{"compound": "lithium dysprosium hafnium sulfide Li2Dy2HfS6", "space_group": "C2/m", "method": "HSE06", "remark": "4f levels left out", "calculated min. direct gap [eV]": 3.16, "calculated band gap including spin-orbit coupling [eV]": 2.65, "calculated direct band gap with SOC [eV]": 3.14}